At the r²SCAN level, Er2Sn2SiTe (space group Cmcm) shows a formation energy from the elements of -0.81 eV per atom.
According to r²SCAN, WMoO6 (space group No. 14) has a modulus of rigidity (G) of 47 GPa and a Young's modulus (Y) of 100 GPa.
According to r2SCAN+rVV10, La4GeS3 (space group I4/mmm) has a mean atomic volume of 26.6 Å³/atom.
At the HSEsol level, Cu2BeTiTe4 (space group No. 111) shows a net magnetic moment μ of 0.00 Bohr magnetons per atom.
According to r²SCAN, a (2-1-13)-oriented InAlO3 surface (space group No. 148) (remark: perhaps lowered by a distortion) has a surface energy of 1.39 J m⁻².
At the HSE06 level, ScHf4TaO12 (space group No. 18) shows a net magnetic moment μ of 0.00 Bohr magnetons per atom.
At the the study of a defect (r2SCAN, against HSE06's band edges) level, the V_O defect in SrTa2O6 (space group No. 162) shows an O vacancy formation energy under O-poor conditions with the Fermi level at mid-gap of -0.27 eV.
According to r²SCAN, Ti8Hg6N5 (space group No. 164) has a mass density of 9.87 g/cm3, a formation energy with respect to competing phases of 32 meV atom⁻¹, a cohesive energy of 4.48 eV per atom and a N(EF) of 0.50 per eV per atom.
At the r2SCAN+rVV10 level, Tl4WTeO12 (space group No. 150) shows a formation energy from the elements of -1.25 eV per atom.
At the the study of adsorption in HSE06+D4 (starting from r2SCAN's structures) level, a (110)-oriented beta-SiB3 surface shows an energy of adsorption of CO from the D4-corrected HSE06 hybrid functional of -1.48 eV.
At the an optimally tuned hybrid (PBE-based, with a spin-orbit correction) level, Y2Se3 (space group No. 166) shows a theoretical difference between the minimum direct gap and the fundamental gap with the optimally tuned hybrid functional of 0.65 eV.
At the r²SCAN level, FeNi2Zn (space group No. 139) shows a formation energy from the elements of -0.17 eV per atom.
At the r2SCAN+rVV10 level, HgAlPSe (space group No. 29) shows a mean atomic volume of 23.8 Å³/atom.
According to HSE06 with spin-orbit coupling where it matters, at 300 K, MgZnBe3Se3S2 (space group No. 36) (carriers: holes) has a HSE06 hole DOS mass of 1.21 m₀.
At the r2SCAN+U level, Al3VO6 (space group No. 15) shows a formation energy from the elements of -3.14 eV per atom.
According to r2SCANh, Ca16AuTi15O48 (space group No. 1) has a mean atomic volume of 11.2 Å³/atom.
At the r2SCAN+U level, Mg3NiO4 (space group No. 65) shows a formation energy from the elements of -2.60 eV per atom.
At the r²SCAN level, Sr2ZnO3 (space group No. 44) shows a mass density of 5.34 g/cm3 and a cohesive energy of 4.71 eV per atom.
At the r²SCAN level, Co3Au6Ge5 (space group P-31m) shows a formation energy from the elements of 0.07 eV per atom.
At the r²SCAN level, CsGa2Ta8Te8 (space group No. 83) shows a mass density of 8.43 g/cm3, a formation energy with respect to competing phases of -20 meV atom⁻¹, a cohesive energy of 5.15 eV per atom and a N(EF) of 0.36 per eV per atom.
At the r²SCAN level, LaAg7Zn5 (space group No. 44) shows a formation energy from the elements of -0.17 eV per atom.
According to r²SCAN, Cu8Pt3IrTe7I8 (space group No. 8) has a net magnetic moment μ of 0.00 Bohr magnetons per atom.
At the r2SCAN+rVV10 level, CsNbN2 (space group No. 122) shows a mass density of 5.06 g/cm3 and a cohesive energy of 5.34 eV per atom.
At the r²SCAN level, Sr11P6O2 (space group No. 5) shows a mean atomic volume of 28.2 Å³/atom.
At the r²SCAN level, PdZr8SbAs3Te8 (space group No. 166) shows a mean atomic volume of 25.7 Å³/atom.
According to r²SCAN, Mn2FeGa2Al (space group No. 129) has a formation energy from the elements of -0.23 eV per atom.
At the r²SCAN level, Ba2TmCu3O6 (space group No. 123) shows a mass density of 6.96 g/cm3 and a formation energy with respect to competing phases of -5 meV atom⁻¹.
At the HSE06 level, CO2-V shows a theoretical band-gap energy of 9.97 eV.
At the HSE06 level, Al8O7Cl8 (space group No. 25) shows a theoretical band-gap energy of 3.92 eV.
According to r²SCAN, EuZn15Ge16As24P8 (space group P1) has a mean atomic volume of 22.2 Å³/atom.
According to HSE06, ZrCl4 (space group No. 18) has a theoretical direct band gap of 4.45 eV.
According to HSE06, In19AlSb4As16 (space group No. 1) has a mass density of 5.51 g/cm3 and a formation energy with respect to competing phases of 19 meV atom⁻¹.